Q: What does rev-vdW-DF2 give for SiH3(NEt2) adsorbed on bare cubic TaN(100), distorted (0.65 intact molecules per nm²) (remark: the same calculation in r2SCAN+rVV10 missed its lab check; the thin slab distorts; the surface is metastable, as it has a lower form; at best metastable, as a reacted form is lower in r2SCAN+rVV10)?
A: The adsorption energy (negative if bound) is -2.03 eV.

Task: estimate the optB88-vdW//rev-vdW-DF2 result for C$_{2}$H$_{5}$* -> C$_{2}$H$_{4}$* + H* on IrSi(011) with Si termination, in the b < a < c setting (remark: the same calculation in rev-vdW-DF2 missed its lab check).
Answer: activation barrier from the adsorbed reactant 1.36 eV

Q: What does optB88-vdW//rev-vdW-DF2 give for the elementary step CH$_{3}$CH(C)NCHC* + * → CH$_{3}$C(C)NCHC* + H* on Ni(111) (remark: the same calculation in rev-vdW-DF2 missed its lab check)?
A: The activation barrier from the adsorbed reactant is 0.62 eV.

Q: What does HSE06 give for In incorporated on the Zn sublattice (In$_{Zn}$) in zinc blende ZnTe?
A: The distance from the In atom to its nearest neighbour, Te (charge +1) is 2.77 Å, the displacement of the In atom from the lattice site (charge +1) is 0.04 Å, the distance from the In atom to its nearest neighbour, Te (charge -1) is 2.91 Å and the displacement of the In atom from the lattice site (charge -1) is 1.88 Å.

Q: What does harmonic transition-state theory on RPBE//rev-vdW-DF2 give for the carbon-depositing step CH$_{3}$C(C)O* → CH$_{3}$CO* + C* on the (111) face of iridium?
A: The log10 of the forward rate constant in s⁻¹ (200 °C) is 1.7, the log10 of the forward rate constant in s⁻¹ (300 °C) is 3.4, the log10 of the forward rate constant in s⁻¹ (400 °C) is 4.6 and the log10 of the backward rate constant in s⁻¹ (300 °C, per site at unit coverages) is 5.1.

Task: estimate the PBE0-D3(BJ)//ωB97X-D3(BJ) result for the gas-phase ion-pair formation e⁻ + Sn(NEtMe)4 → Sn(NEtMe)3⁻ + NEtMe⁺ (rearranged) + e⁻ (remark: not checked against measurements).
Answer: thermochemical threshold energy at 0 K 5.33 eV

Task: estimate the HSE06 on r2SCAN geometries result for a Zn atom (neighbours O at 1.83, 1.90 and 1.92 Å; nearest metal Zn at 2.83 Å; 2.49 Å from the defect) at an O vacancy (charge +2; the missing O was bonded to 2 In and 2 Zn; nearest metals Zn at 1.9 Å, In at 2.2 Å, In at 2.3 Å, Zn at 2.5 Å and In at 3.6 Å) in amorphous In-Ga-Zn-O (In:Ga:Zn = 3:1:2) (remark: such values missed their lab check; a learned potential made the glass).
Answer: quadrupole coupling C_Q of ⁶⁷Zn 52.3 MHz and field-gradient asymmetry η 0.53

Q: What does r2SCAN-D4//ωB97X-D3(BJ) give for the gas-phase ion-pair formation e⁻ + MgCl(NHtBu) → MgCl⁻ + NHtBu⁺ (rearranged) + e⁻ (remark: not checked against measurements)?
A: The thermochemical threshold energy at 0 K is 6.70 eV.

Task: estimate the HSE06 result for the C interstitial (C$_{i}$) in corundum (aluminum oxide) (charge +3, spin 1/2, about C1 symmetry, nucleus: O with 1 C at 1.38 Å and 3 Al at 1.98 to 2.17 Å, 1.38 Å from the atom with the most spin) (remark: a lower, rearranged state exists).
Answer: principal ¹⁷O hyperfine value (smallest in size) -7.84 MHz, principal ¹⁷O hyperfine value (middle in size) -9.63 MHz, principal ¹⁷O hyperfine value (largest in size) -45.8 MHz and core-polarization part of the isotropic ¹⁷O hyperfine coupling 7.67 MHz

Task: estimate the HSE06 result for Mg incorporated on the Al sublattice (Mg$_{Al}$) in rhombohedral aluminium fluoride (remark: a lower state may be missing; the carriers may be the host's own; a charge may not be stable; a further charge may be stable; not checked against measurements).
Answer: highest stable charge 1 e

Task: estimate the CCSD(T)//ωB97X-D3(BJ) result for the gas-phase electron-impact dissociative ionization MnOCl$_{2}$ + e⁻ → O⁺ + MnCl$_{2}$ + 2e⁻ (remark: not checked against measurements; a large triples correction; spin-contaminated).
Answer: thermochemical threshold energy at 0 K 15.89 eV

Task: estimate the rev-vdW-DF2 result for adsorbed cyclopentadiene (C5H6) on Mo(111) (remark: this method missed its lab check on binding energies).
Answer: harmonic free energy of adsorption at 10 Pa (200 °C) -1.00 eV, harmonic free energy of adsorption at 10 Pa (300 °C) -0.72 eV and harmonic free energy of adsorption at 10 Pa (400 °C) -0.44 eV

Task: estimate the PBEsol result for Co_4 adsorbed on pristine β-Si$_{3}$N$_{4}$(0001) (lowest-energy isomer identified, without surface reaction) (remark: the same calculation in r2SCAN+rVV10 missed its lab check; the surface is metastable, as it has a lower form).
Answer: binding energy per atom against isolated adatoms (positive if bound) 0.07 eV, energy to detach one atom as an isolated adatom -0.04 eV, energy per atom relative to the bulk metal 0.63 eV, binding energy per atom against free atoms (positive if bound) 5.19 eV and energy to split into adsorbed clusters of 2 and 2 atoms 0.31 eV

Q: What does r2SCAN give for a Zn atom (neighbours O at 1.98, 2.03, 2.05 and 2.09 Å; H at 1.78 Å; nearest metal Zn at 2.85 Å; 1.78 Å from the defect) at interstitial H (charge 0; as H on metal; nearest metals Zn at 1.8 Å, In at 2.2 Å, In at 3.0 Å, Zn at 3.1 Å and Zn at 3.3 Å) in amorphous InGaZnO4 of low density (5.53 g/cm³) (remark: a learned potential made the glass; the structure isn't a minimum in HSE06; the isotropic part lacks core polarization; this form is never the stable one in HSE06)?
A: The isotropic ⁶⁷Zn hyperfine coupling is -42.1 MHz, the principal ⁶⁷Zn hyperfine value (smallest in size) is -32.9 MHz, the principal ⁶⁷Zn hyperfine value (middle in size) is -39.5 MHz and the principal ⁶⁷Zn hyperfine value (largest in size) is -54.0 MHz.

Task: estimate the CCSD(T)//ωB97X-D3(BJ) result for the gas-phase dissociative ionization e⁻ + MgCl(NHMe) → MgCl⁺ + NHMe + 2 e⁻ (remark: not checked against measurements).
Answer: thermochemical threshold energy at 0 K 10.91 eV

Q: What does PBEsol give for polar orthorhombic (Pca21) HfO$_{2}$ with Y on 12.5% of the cation sites and F on 6.25% of the anion sites (σ = 0, one Hf$_{28}$Y$_{4}$O$_{60}$F$_{4}$ SQS supercell, coherent polarization reversal with polar/spacer layer exchange) (remark: not checked against measurements)?
A: The energy of the reversed state relative to the start, with the dopants left in place is 69.6 meV per formula unit and the spontaneous polarization (half the charge switched along c) is 49.2 μC/cm².

Q: What does LAK on r2SCAN geometries give for an O atom (bonded to 3 Ga at 1.83 to 1.89 Å) in amorphous Ga2O3 (defect-free, quenched sample 2) (remark: such values missed their lab check; a learned potential made the glass)?
A: The quadrupole coupling C_Q of ¹⁷O is 5.49 MHz.

Task: estimate the HSE06-D3(BJ)//r2SCAN+rVV10 result for the etch reaction NiCl2(s) + 2 CH3CN(g) → NiCl2(CH3CN)2(g) of NiCl$_{2}$ in its bulk form (R-3m) (remark: only r2SCAN+rVV10 has a lab check's verdict; another spin state is close in energy).
Answer: overall reaction energy per atom removed 0.92 eV

Q: What does r2SCAN on r2SCAN+rVV10 geometries give for a surface Hf atom (bonded to 6 O, and to O of the adsorbate; 1.5 Å below the adsorbate-free surface's top heavy atom; one of 2 alike) beside intact adsorbed acetylacetone (enol) on hydroxylated monoclinic HfO2(-111), with 2.3 terminal OH and 2.3 bridging OH per nm² (coverage 0.76 per nm²) (remark: at best metastable, as a reacted form is lower; a bond of the surface opens)?
A: The Bader charge of Hf (ground state) is 2.69 e and the Bader charge of Hf (with the core hole, counting its charge) is 2.82 e.

Task: estimate the PBEsol result for wurtzite AlN with Lu on 8.33% of the cation sites (stress-free, one quasi-random Al44Lu4N48 cell) (remark: the same calculation in HSE06 missed its lab check).
Answer: calculated band gap (counting any defect levels) 3.70 eV

Task: estimate the r2SCAN result for a Ga atom (bonded to 4 O; 3.86 Å from the defect) at an O vacancy holding two H (charge +2; as one H on metal and a hydroxyl; the missing O was bonded to 1 In and 3 Ga; nearest metals Ga at 1.9 Å, Ga at 2.2 Å, Ga at 2.3 Å, In at 2.5 Å and Ga at 3.6 Å) in amorphous In-Ga oxide (In:Ga = 1:5) (remark: such values missed their lab check; a learned potential made the glass).
Answer: quadrupole coupling C_Q of ⁷¹Ga 28.5 MHz and field-gradient asymmetry η 0.17

Q: What does rev-vdW-DF2 give for Al_Ru in RuSi(110) (CsCl type, Ru/Si termination, depth 2.2 Å) (remark: this method missed its lab check on pure metals)?
A: The substitution energy (Al taken from solid Al, Ru returned to solid Ru) is 1.52 eV and the segregation energy (from the like site 4.2 Å deep, negative if this site is favored) is -0.76 eV.

Q: What does PBEsol give for anatase TiO2 with 2 Sc for Ti and 1 O vacancy in 24 formula units (lowest arrangement found, stress-free, space group Pmm2, the ideal anatase cell's axes a ≤ b) (remark: the same calculation in PBEsol on the r2SCAN+rVV10 structure missed its lab check)?
A: The optical permittivity along a is 6.51, the optical permittivity along b is 6.26 and the optical permittivity along c is 5.94.

Q: What does CCSD(T)//PBE0-D3(BJ) give for the gas-phase reaction Se(OEt)2 → Se(OH)(OEt) + C2H4 (remark: not checked against measurements)?
A: The reaction enthalpy at 298 K is 64.6 kJ/mol.

Task: estimate the r2SCAN + a Boltzmann size-effect model result for Ti2AlN (P63/mmc) ((11-20) top surface, current along [1-100], single crystal with fully diffuse surfaces) (remark: not checked against measurements; its bulk resistivity comes from a calculation that missed its lab check).
Answer: thin-film resistivity at 295 K (5 nm thick) 29.6 μΩ cm, thin-film resistivity at 295 K (10 nm thick) 22.8 μΩ cm and thin-film resistivity at 295 K (20 nm thick) 19.1 μΩ cm

Q: What does PBEsol give for the exchange of a solute Pt atom with a neighboring Ru vacancy in ruthenium (P6$_{3}$/mmc) (jump vector (0.33, 0.67, 0.5) in fractional coordinates, jump length 2.64 Å) (remark: not checked against measurements)?
A: The energy barrier is 2.41 eV.

Task: estimate the DLPNO-CCSD(T)/CBS//B3LYP-D4 plus ωB97M-V/SMD solvation result for the SiF$_{3}$-NHSiH$_{3}$ + H2O reaction in aqueous solution (Si–N cleavage, silicon nitride cluster model) (pure water, 3 explicit water molecules added, via the associative pathway) (remark: this method missed its lab check).
Answer: Gibbs energy of the product complex relative to the separated reactants (25 °C) -40.5 kJ/mol

Task: estimate the transition-state theory on r2SCAN+rVV10 result for the reaction Si-C + HCl → Si-Cl + H-C of one molecule with one Si-C bond in organosilicate glass (SiCOH) with 25% of the bridging O atoms replaced by CH$_{2}$ (Si$_{32}$C$_{16}$O$_{48}$H$_{32}$ supercell) (a single 1.87 Å bond, picked for its low TS energy, between the attacked Si (bound to 2 O, 2 C) and the leaving C (bound to 2 H, 2 Si, angles to the bond 109°, 110°, 111°)) (remark: not checked against measurements; the glass is a bond-switching model; no tunnelling or back reaction).
Answer: log10 of the prefactor in s⁻¹ (including the zero-point term, 25 °C) 12.8, log10 of the rate constant in s⁻¹ (once the molecule is beside the bond, 400 °C) 0.2, log10 of the rate per bond in s⁻¹ (in equilibrium with the gas at 1 bar, 400 °C) -3.1, log10 of the prefactor in s⁻¹ (including the zero-point term, 400 °C) 12.9, log10 of the rate constant in s⁻¹ (once the molecule is beside the bond, 900 °C) 5.6 and log10 of the rate per bond in s⁻¹ (in equilibrium with the gas at 1 bar, 900 °C) 1.0

Q: What does RPBE//r2SCAN+rVV10 give for the removal of one surface atom as SiF4(g) on initially bare α-quartz SiO2(0001), closed by siloxane bridges, after replacing 2.8 O per nm² by 2 F each (1.44 nm² cell) (remark: not checked against measurements; a rebuilt layer, which a real surface needn't reach; an upper bound)?
A: The removal energy (at the easiest site found, with any ligands taken from the surface) is 0.75 eV.

Q: What does r2SCAN give for nitrogen substituting for oxygen in amorphous indium gallium zinc oxide (In:Ga:Zn = 3:2:1) (for E$_{F}$ at the conduction band minimum and ½N$_{2}$ and ½O$_{2}$ reservoirs, at the oxygen site formerly bound to gallium at 1.85 and 1.88 Å and indium at 2.20 Å) (remark: a learned potential made the glass; not checked against measurements, and a related check on crystals missed; one site in one model)?
A: The formation energy (charge +1) is 5.23 eV and the formation energy (charge -1) is 4.32 eV.

Q: What does harmonic transition-state theory on rev-vdW-DF2 give for the reaction Ta(N(CH3)2)* → Ta(CH3NCH2)* + H* on Al-terminated Al3Ta(110) (remark: this method missed its lab check on barriers; the barrier may be too low, as DFT didn't follow the whole path)?
A: The log10 of the forward rate constant in s⁻¹ (200 °C) is 8.7, the log10 of the forward rate constant in s⁻¹ (300 °C) is 9.1, the log10 of the forward rate constant in s⁻¹ (400 °C) is 9.5 and the log10 of the backward rate constant in s⁻¹ (300 °C, per site at unit coverages) is 11.4.

Q: What does PBEsol give for a suspended 0.73 nm diameter [100]-oriented nanowire of cobalt (Fm-3m) (14 atoms per unit cell) (remark: this method missed its lab check on elements' work functions)?
A: The work function is 4.27 eV.